Calculated properties

- OsBiCaO6 [P-31c]: DFT-r2SCAN density of states at the Fermi level with spin-orbit coupling 0.34 per eV per atom
- InAuAs2 [P2/m]: DFT-r2SCAN density of states at the Fermi level with spin-orbit coupling 0.37 per eV per atom
- Sn2ZnRh2 [P4/mbm]: DFT-r2SCAN density of states at the Fermi level with spin-orbit coupling 0.26 per eV per atom
- SnZn3Ba2Ge4 [P-4m2]: DFT-r2SCAN density of states at the Fermi level with spin-orbit coupling 0.20 per eV per atom
- Zr6PtBr15 [Im-3m]: r2SCAN+rVV10 density of states at the Fermi level with spin-orbit coupling 0.48 per eV per atom
- NbTeSe2 [P2/m]: r2SCAN+rVV10 density of states at the Fermi level with spin-orbit coupling 0.53 per eV per atom
- MnW3Ta4 [P4/mmm]: DFT-r2SCAN density of states at the Fermi level with spin-orbit coupling 0.49 per eV per atom, E_coh (SOC) 7.09 eV/atom
- TaFe2Pd8 [C2/m]: DFT-r2SCAN density of states at the Fermi level with spin-orbit coupling 0.54 per eV per atom
- Bi2Au4Ba [I4/mmm]: r2SCAN+rVV10 density of states at the Fermi level with spin-orbit coupling 0.35 per eV per atom
- UPdSe3 [Pnma]: DFT-r2SCAN density of states at the Fermi level with spin-orbit coupling 0.09 per eV per atom
- YAu2Zn3 [P6/mmm]: DFT-r2SCAN density of states at the Fermi level with spin-orbit coupling 0.38 per eV per atom
- Ba5Ti4TaO15 [Cmmm]: r2SCAN+U density of states at the Fermi level with spin-orbit coupling 0.10 per eV per atom
- PdRh2Sb [I4/mmm]: DFT-r2SCAN density of states at the Fermi level with spin-orbit coupling 0.89 per eV per atom
- La4Pt3Te [P63/mmc]: DFT-r2SCAN density of states at the Fermi level with spin-orbit coupling 0.18 per eV per atom
- SnIrMg [Pnma]: DFT-r2SCAN density of states at the Fermi level with spin-orbit coupling 0.36 per eV per atom
- Ga3Au2Y2 [C2/m]: DFT-r2SCAN density of states at the Fermi level with spin-orbit coupling 0.30 per eV per atom
- AgPt4B [C2/c]: DFT-r2SCAN density of states at the Fermi level with spin-orbit coupling 0.39 per eV per atom
- Hf2S3 [C2/m]: DFT-r2SCAN density of states at the Fermi level with spin-orbit coupling 0.41 per eV per atom, E_coh (SOC) 5.92 eV/atom
- AuAg3La4 [Pm]: DFT-r2SCAN density of states at the Fermi level with spin-orbit coupling 0.65 per eV per atom
- Ga4IrCa [Cmcm]: DFT-r2SCAN density of states at the Fermi level with spin-orbit coupling 0.36 per eV per atom
- La3Te2S2 [C2/m]: r2SCAN+rVV10 density of states at the Fermi level with spin-orbit coupling 0.43 per eV per atom
- Ba2AuBi3 [Pmm2]: r2SCAN+rVV10 density of states at the Fermi level with spin-orbit coupling 0.42 per eV per atom
- Al4IrLa [Pmma]: DFT-r2SCAN density of states at the Fermi level with spin-orbit coupling 0.16 per eV per atom, E_coh (SOC) 4.85 eV/atom
- AuAg3Ba2Sb4 [P-4m2]: r2SCAN+rVV10 density of states at the Fermi level with spin-orbit coupling 0.34 per eV per atom